With RPBE//r2SCAN+rVV10, we obtain for the reaction Cu(hfac)* + H* (on O) → Cu vacancy holding 1 H + Cu(hfac)(g) at a top Cu atom (originally bonded to 1 O) on clean Cu2O(111) (in-plane supercell area: 1.24 nm2) (remark: not checked against measurements; its electronic state is in doubt) an E_des of the etch product of 0.93 eV.

With r2SCAN+rVV10, we obtain for the reaction AlCl* + 2 F* → AlF2Cl(g) at the added Al atom (originally bonded to 5 F) on α-AlF3(01-12) with a single AlF3 ad-unit (in-plane supercell area: 1.92 nm2) (remark: not checked against measurements) an E_des of the etch product of 3.41 eV.

With ωB97M-V//r2SCAN+rVV10, we obtain for the reaction ZrI* + 3 F* → Zr vacancy + ZrF3I(g) at a top Zr atom (originally bonded to already come out onto the surface, 6.4 Å from its site, and has 6 F) on fluorinated m-ZrO2(-111), F areal density 18.0 × 10¹⁴ cm⁻² (1.33 nm² cell of a rebuilt version of the surface) (remark: not checked against measurements; the surface has many rebuilt forms, and lower ones may exist; the surface is metastable, as it has a lower form) an E_des of the etch product of 2.53 eV.

With rev-vdW-DF2//r2SCAN+rVV10, we obtain for the reaction Hf(Me2amd)3* + Cl* → Hf vacancy + HfCl(Me2amd)3(g) (Me2amd = N,N'-dimethylacetamidinate) at a top Hf atom (originally bonded to 4 O and 3 Cl) on chlorinated (-111)-oriented slab of monoclinic HfO2 with 9.2 × 10¹⁴ chlorine atoms per cm² (in-plane supercell area: 1.31 nm2) (remark: not checked against measurements; includes the strain of a crowded layer; may include a rearrangement of the surface) an E_des of the etch product of 1.71 eV.

With rev-vdW-DF2//r2SCAN+rVV10, we obtain for the reaction Mg(CF3COO)2* → Mg vacancy + Mg(CF3COO)2(g) at a top Mg atom (originally bonded to 5 Cl) on MgCl2(10-14) surface (in-plane supercell area: 1.56 nm2) (remark: not checked against measurements) an E_des of the etch product of 2.78 eV.

With r2SCAN+rVV10, we obtain for the reaction InCl3(PEt3)2* + 3 H* (on O) → In vacancy holding 3 H + InCl3(PEt3)2(g) at a top In atom (originally bonded to 5 O) on clean bixbyite In2O3(111) (in-plane supercell area: 1.78 nm2) (remark: not checked against measurements; a state may be metastable) an E_des of the etch product of 2.87 eV.

Calculations on the reaction Mn(acac)* + Cl* → Mn vacancy + MnCl(acac)(g) at a top Mn atom (originally bonded to 5 Cl) on MnCl2(10-14) (1.58 nm² cell) with RPBE//r2SCAN+rVV10 (remark: not checked against measurements) yield an E_des of the etch product of 0.37 eV.

Calculations on the reaction Zn(OiPr)2* → Zn vacancy + Zn(OiPr)2(g) at a top Zn atom (originally bonded to 4 F and 1 O) on surface-fluorinated wurtzite ZnO(10-10), θ(F) = 11.9 nm⁻² (in-plane supercell area: 1.34 nm2) with RPBE//r2SCAN+rVV10 (remark: not checked against measurements; the surface is metastable, as it has a lower form) yield an E_des of the etch product of 1.27 eV.

With RPBE//r2SCAN+rVV10, we obtain for the reaction HfCl3* + F* → HfFCl3(g) at the added Hf atom (originally bonded to 6 F) on HfF4(100) with one added HfF4 unit (1.52 nm² cell) (remark: not checked against measurements) an E_des of the etch product of -0.49 eV.

Calculations on the reaction Cu* + I* → Cu vacancy + CuI(g) at a top Cu atom (originally bonded to 3 I) on CuI(110) surface (in-plane supercell area: 1.52 nm2) with RPBE//r2SCAN+rVV10 (remark: not checked against measurements; includes a rearrangement of the surface; the vacancy's form may be peculiar to r2SCAN+rVV10) yield an E_des of the etch product of 1.77 eV.

With ωB97M-V//r2SCAN+rVV10, we obtain for the reaction Al(acac)2* + F* → Al vacancy + AlF(acac)2(g) at a top Al atom (originally bonded to 3 F and 3 O) on fluorine-passivated α-Al2O3(0001) with 10.2 fluorine atoms per nm² (1.37 nm² cell of a rebuilt version of the surface) (remark: not checked against measurements; crowded by its periodic images; the starting site has a lower form; the surface has many rebuilt forms, and lower ones may exist) an E_des of the etch product of 5.88 eV.

Calculations on the reaction Sn(OCH3)4* + 4 H* (on O) → Sn vacancy holding 4 H + Sn(OCH3)4(g) at a top Sn atom (originally bonded to 5 O) on clean rutile SnO2(110) surface (in-plane supercell area: 1.29 nm2) with rev-vdW-DF2//r2SCAN+rVV10 (remark: not checked against measurements; a state may be metastable; sensitive to the slab's thickness) yield an E_des of the etch product of 2.85 eV.